Computed values

According to TM, Pb₃Yb in Pm3̄m has an electronic density of states near the Fermi level (within about 0.2 eV) of 0.351 states/eV per atom.
According to HSE06, a GaFeMn₂(110) slab in Fm3̄m (4.1 Å film) has an electronic density of states near the Fermi level (within about 0.2 eV) of 0.317 states/eV per atom, a degree of spin polarisation around EF of 18.04 % and a highest spin moment of any atom of 3.870 μ_B.
According to HISS, a Co₃Mn₂Si(010) slab in Cmmm (17.9 Å film) has an electronic density of states near the Fermi level (within about 0.2 eV) of 0.200 states/eV per atom, a degree of spin polarisation around EF of 29.27 % and a highest spin moment of any atom of 4.118 μ_B.
According to PBEsol, the (010) surface of Sc6O5 in C2/m (4.7 Å film) has an electronic density of states near the Fermi level (within about 0.2 eV) of 0.717 states/eV per atom.
At the PBEsol level, the (001) surface of Au6Ag5Ge in Immm (18.3 Å film) shows an electronic density of states near the Fermi level (within about 0.2 eV) of 0.295 states/eV per atom.
At the PBEsol level, an IrNb₈(110) slab in I4/mmm (13.7 Å film) shows an electronic density of states near the Fermi level (within about 0.2 eV) of 0.855 states/eV per atom.
At the PBEsol level, a RhZnF₆(101̄0) slab in R3̄ (7.2 Å film) shows an electronic density of states near the Fermi level (within about 0.2 eV) of 0.660 states/eV per atom, a degree of spin polarisation around EF of -94.80 % and a highest spin moment of any atom of 0.641 μ_B.
According to LDA, an Al₃V₂(100) slab in P4/m (9.0 Å film) has an electronic density of states near the Fermi level (within about 0.2 eV) of 0.794 states/eV per atom.
At the r²SCAN level, an Al₂Sc(112̄0) slab in P6/mmm (8.9 Å film) shows an electronic density of states near the Fermi level (within about 0.2 eV) of 0.537 states/eV per atom.
According to PBEsol, a VTaB₃(001) slab in Cmcm (6.1 Å film) has an electronic density of states near the Fermi level (within about 0.2 eV) of 0.408 states/eV per atom.
At the rev-vdW-DF2 level, NbWS4 in Cm shows an electronic density of states near the Fermi level (within about 0.2 eV) of 0.484 states/eV per atom.
At the vdW-DF-C09 level, a GaCuAu₄(010) slab in Cmmm (21.7 Å film) (remark: doubtful) shows an electronic density of states near the Fermi level (within about 0.2 eV) of 0.257 states/eV per atom.
At the WC level, the (110) surface of Ti2Ag5 in I4/mmm (6.1 Å film) shows an electronic density of states near the Fermi level (within about 0.2 eV) of 0.950 states/eV per atom.
At the HSE06 level, Ga₂Gd in P6/mmm shows an electronic density of states near the Fermi level (within about 0.2 eV) of 0.323 states/eV per atom, a degree of spin polarisation around EF of -7.21 % and a highest spin moment of any atom of 7.186 μ_B.
According to PBEsol, the (001) surface of Mg8Ga in I4/mmm (8.8 Å film) (remark: doubtful) has an electronic density of states near the Fermi level (within about 0.2 eV) of 0.496 states/eV per atom.
According to r2SCAN+rVV10, an Ag₃Ti₄(110) slab in I4/mmm (6.1 Å film) has an electronic density of states near the Fermi level (within about 0.2 eV) of 1.431 states/eV per atom.
At the r²SCAN level, a (100) film of Sn₃IrLa (about 10 Å thick (on the ordered crystal's own axes), with Cd for the outermost Sn) shows an electronic density of states near the Fermi level (within about 0.2 eV) of 0.461 states/eV per atom.
At the r2SCAN+SOC level, a Rh₃Ru(311) slab in Pm3̄m (9.1 Å film) shows an electronic density of states near the Fermi level (within about 0.2 eV) of 1.474 states/eV per atom.
According to PBEsol, AuPt₂Ru in R3̄m has an electronic density of states near the Fermi level (within about 0.2 eV) of 1.027 states/eV per atom, a mean carrier speed at the Fermi energy of 4.262 10⁵ m/s, an isotropic shear modulus μ (Hill approximation) of 80.32 GPa, a Young's modulus (Voigt–Reuss–Hill average) of 218.5 GPa, a C11 of 417.6 GPa and a C12 of 206.2 GPa.
According to r²SCAN, a Bi₂SbTe(112̄0) slab in R3̄m (11.5 Å film) (remark: doubtful) has an electronic density of states near the Fermi level (within about 0.2 eV) of 0.226 states/eV per atom.
At the r2SCAN+SOC level, a Ga₃PdIr₂(101) slab in P4/mmm (11.2 Å film) shows an electronic density of states near the Fermi level (within about 0.2 eV) of 0.352 states/eV per atom.
At the LDA (VWN) level, a (0001) film of CuPt₂ (about 13 Å thick, with Au for the outermost Pt) shows an electronic density of states near the Fermi level (within about 0.2 eV) of 0.572 states/eV per atom.
At the HSE06 level, a (010) film of Al₃CuRu₂ (about 12 Å thick ({110} on the underlying cubic axes)) shows an electronic density of states near the Fermi level (within about 0.2 eV) of 0.267 states/eV per atom.
According to PBEsol, Al₆Cu₃Ir in P3m1 has an electronic density of states near the Fermi level (within about 0.2 eV) of 0.181 states/eV per atom, an isotropic shear modulus μ (Hill approximation) of 81.12 GPa, a Young's modulus (Voigt–Reuss–Hill average) of 200.8 GPa, a C11 of 231.2 GPa, a C12 of 88.20 GPa and a C13 of 49.99 GPa.
At the HSE12s level, a Sn₄CuNi₂(101̄1) slab in R3̄m (10.7 Å film) shows an electronic density of states near the Fermi level (within about 0.2 eV) of 0.322 states/eV per atom.
At the HSE06 level, a NbCrCN(112̄0) slab in R3m (9.2 Å film) shows an electronic density of states near the Fermi level (within about 0.2 eV) of 0.125 states/eV per atom, a degree of spin polarisation around EF of -4.11 % and a highest spin moment of any atom of 2.363 μ_B.
According to HSE06, AlZnCuCa in R3m has an electronic density of states near the Fermi level (within about 0.2 eV) of 0.340 states/eV per atom and a mean carrier speed at the Fermi energy of 7.948 10⁵ m/s.
At the r²SCAN level, the (110) surface of V4MnAl in P4/mmm (6.3 Å film) (remark: doubtful) shows an electronic density of states near the Fermi level (within about 0.2 eV) of 0.727 states/eV per atom, a degree of spin polarisation around EF of 29.45 % and a highest spin moment of any atom of 3.381 μ_B.
At the r2SCAN+SOC level, an InZr₂Mg(100) slab in I4/mmm (10.9 Å film) shows an electronic density of states near the Fermi level (within about 0.2 eV) of 1.087 states/eV per atom.
At the r²SCAN level, a Ti₆CN₃(001) slab in P2₁/m (8.3 Å film) shows an electronic density of states near the Fermi level (within about 0.2 eV) of 0.610 states/eV per atom.
According to HSE06, a Ni₃Te₂Se₄(110) slab in C2/m (7.2 Å film) has an electronic density of states near the Fermi level (within about 0.2 eV) of 0.337 states/eV per atom.
According to optB88-vdW, a (0001) film of Co₃V (about 14 Å thick) (remark: doubtful) has an electronic density of states near the Fermi level (within about 0.2 eV) of 1.082 states/eV per atom, a degree of spin polarisation around EF of -18.86 % and a highest spin moment of any atom of 1.018 μ_B.